DFT results

Within PBE+D3(BJ), an ultrathin sheet of 3R-InSe (2 layers) is found to have a cleavage energy E_cl of 0.32 J/m^2.
An ultrathin sheet of SnSSe [#186] (2 layers) was studied in PET-MAD-S 1.6+D3(BJ) (machine-learned potential), where its cleavage energy E_cl equals 0.32 J/m^2.
A sheet of BiSbTe3 [C2/m] (1 layer) was studied in PBE+D3(BJ), where its cleavage energy E_cl equals 0.46 J/m^2.
A sheet of WMoS2Te2 [Cm] (2 layers) was studied in PBE+D3(BJ), where its cleavage energy E_cl equals 0.79 J/m^2.
Within r2SCAN+D3(BJ), an ultrathin sheet of Ga2SeS [#156] (3 layers) is found to have a cleavage energy E_cl of 0.27 J/m^2.
Within rev-vdW-DF2, an ultrathin sheet of BAs [#156] (4 layers) is found to have a cleavage energy E_cl of 0.34 J/m^2.
Within rev-vdW-DF2, a sheet of TiSeTe [P3m1] (2 layers) is found to have a cleavage energy E_cl of 0.39 J/m^2.
Within PBE+D3(BJ), an ultrathin sheet of Td-WTe2 (2 layers) is found to have a cleavage energy E_cl of 0.58 J/m^2.